Simulation summary

With AM05, we obtain for Ba1 Li2 S1 Se2 Sn1 Te1 in Cm, monoclinic an electron effective mass of 0.44 m_e.

Calculations on ordered Hf₀.₅Zr₀.₅S₁.₂₅Se₀.₇₅ in Pm, monoclinic (+1.5% shear strain between [100] and [010]) with rev-vdW-DF2 yield an electron effective mass of 0.42 m_e.

With PET-OMAD-S (machine-learned potential), we obtain for Cu4P3Te4 in P-1 a shear modulus (VRH average) of 23.22 GPa, a Hill Young's modulus EH of 58.44 GPa, an isotropic Poisson ratio (VRH) of 0.258, a longitudinal acoustic velocity (polycrystalline average) of 3.458 km/s, a polycrystalline transverse sound velocity of 1.974 km/s and a Debye temperature derived from elastic moduli of 234.1 K.

Calculations on Sb1 Se1 in P-3m1, trigonal (on the lattice of SbTe) with optB88-vdW yield an average DOS within approximately ±0.4 eV of the Fermi level of 0.240 states/eV per atom.

Calculations on Pd4 Pt3 in R3, rhombohedral (on the lattice of Pt3Ni4) with DFT (PBEsol) yield an average DOS within approximately ±0.2 eV of the Fermi level of 1.507 states/eV per atom, a shear modulus (VRH average) of 126.6 GPa, a Hill Young's modulus EH of 351.1 GPa, a single-crystal elastic constant C11 of 734.0 GPa, a single-crystal elastic constant C12 of 434.2 GPa and a single-crystal elastic constant C13 of 393.9 GPa.

With PET-MAD-S 1.6 (machine-learned potential), we obtain for ordered Hg₀.₂₅Zn₀.₇₅S₀.₅Se₀.₅ in Pmm2, orthorhombic a shear modulus (VRH average) of 25.56 GPa, a Hill Young's modulus EH of 67.55 GPa, an isotropic Poisson ratio (VRH) of 0.322, a longitudinal acoustic velocity (polycrystalline average) of 4.141 km/s, a polycrystalline transverse sound velocity of 2.123 km/s and a Debye temperature derived from elastic moduli of 250.2 K.

Calculations on Cu1 Sn1 Sr1 in P6₃/mmc, hexagonal with PET-OMAD-S (machine-learned potential) yield a single-crystal elastic constant C44 of 22.55 GPa, an isotropic Poisson ratio (VRH) of 0.346, a longitudinal acoustic velocity (polycrystalline average) of 3.281 km/s, a polycrystalline transverse sound velocity of 1.591 km/s and a Debye temperature derived from elastic moduli of 179.0 K.

Calculations on Ba2Ag4In3Ga in P-4m2 (+1% uniaxial strain along [110]) with DFT (r2SCAN) yield a unit cell dimension a of 4.813 angstrom, a c lattice constant of 11.35 angstrom, a ρ_calc of 7.075 g cm⁻³, a mean nearest-neighbor separation of 2.964 angstrom, a min. Ba–1NN distance of 3.647 angstrom and a first-shell Ba bond distance (max.) of 3.756 angstrom.

With DFT (PBEsol), we obtain for ordered Ta₀.₅Nb₀.₅Fe₂Pt in P4/mmm, tetragonal (spins ferromagnetic) an average DOS within approximately ±0.4 eV of the Fermi level of 0.886 states/eV per atom, a near-EF spin polarization of -51.36 % and a maximum site-projected spin moment of 1.696 Bohr magnetons.

Calculations on ordered In₀.₂Ga₀.₆Al₀.₂Sb in Cm, monoclinic (-1.5% uniaxial strain along [1-100]) with PET-MAD-S 1.6 (machine-learned potential) yield an atomic volume of 30.0 Å3/atom.

With vdW-DF-cx, we obtain for Pt2 Sc1 Zn1 in P4/mmm, tetragonal (remark: doubtful) a ⟨vF⟩ of 7.410 10⁵ m/s.

With DFT (r2SCAN), we obtain for ordered Mg₀.₆Hg₀.₄S in I-4m2, tetragonal a ΔEf of -1.06 eV/atom.